(201)-oriented Si2 Tc1 Ti2 surface (space group P4/mbm, no. 127) / DFT-r2SCAN / specific surface energy: 2.0 J m-2
Al1 Ge1 Na1 O4 (space group Pna2$_{1}$, no. 33) / DFT-HSE06 / theoretical smallest valence-to-conduction band separation at the same k-point: 5.78 eV / theoretical band gap including spin-orbit coupling: 5.78 eV